First-principles data

Formula; Symmetry; Theory; Result
SnMnKI5; C2/c, No. 15; r2SCAN+U+rVV10; Mn-projected spin moment magnitude from a calculation with spin-orbit coupling 4.51 μB
Os2NiKO8; C2/m, No. 12; r2SCAN+U; "Ni-projected spin moment magnitude from a calculation with spin-orbit coupling 1.56 μB; Os-projected spin moment magnitude from a calculation with spin-orbit coupling 0.42 μB"
Ga2CuPt4Cr; P4/mmm, No. 123; r2SCAN; Cr-projected spin moment magnitude from a calculation with spin-orbit coupling 3.34 μB
Zn3NbHf2; P4/mmm, No. 123; r2SCAN; Nb-projected spin moment magnitude from a calculation with spin-orbit coupling 0.33 μB
Y6MnSn2S14; P3; r2SCAN; Mn-projected spin moment magnitude from a calculation with spin-orbit coupling 4.24 μB
Mn2TlCs3Cl8; P-3m1, No. 164; r2SCAN+U+rVV10; Mn-projected spin moment magnitude from a calculation with spin-orbit coupling 4.27 μB
AlCr3Hf2; R-3m, No. 166; r2SCAN; Cr-projected spin moment magnitude from a calculation with spin-orbit coupling 2.67 μB
CoTl2GeO6; R3, No. 146; r2SCAN+U; Co-projected spin moment magnitude from a calculation with spin-orbit coupling 2.61 μB
NiTlK2F6; R-3, No. 148; r2SCAN+U; Ni-projected spin moment magnitude from a calculation with spin-orbit coupling 1.71 μB
Mo2NiTlO8; P-3m1, No. 164; r2SCAN+U; "Tl-projected spin moment magnitude from a calculation with spin-orbit coupling 0.20 μB; Ni-projected spin moment magnitude from a calculation with spin-orbit coupling 1.73 μB"
WCr2MnO8; Cmmm, No. 65; r2SCAN+U; "Mn-projected spin moment magnitude from a calculation with spin-orbit coupling 2.62 μB; Cr-projected spin moment magnitude from a calculation with spin-orbit coupling 2.31 μB"
Al2TaSc; P4/mmm, No. 123; r2SCAN; Sc-projected spin moment magnitude from a calculation with spin-orbit coupling 0.37 μB
HfVTe4; C2/m; r2SCAN+rVV10; V-projected spin moment magnitude from a calculation with spin-orbit coupling 1.79 μB
AmNp2O6; P-3m1, No. 164; r2SCAN+U; "Np-projected spin moment magnitude from a calculation with spin-orbit coupling 2.46 μB; Am-projected spin moment magnitude from a calculation with spin-orbit coupling 4.76 μB; net spin magnetic moment including spin–orbit interaction 10.56 μB per formula unit"
Os2NBr8; C2/m, No. 12; r2SCAN+rVV10; Os-projected spin moment magnitude from a calculation with spin-orbit coupling 0.25 μB
Hf2NiS4; C2/m, No. 12; r2SCAN; Ni-projected spin moment magnitude from a calculation with spin-orbit coupling 0.63 μB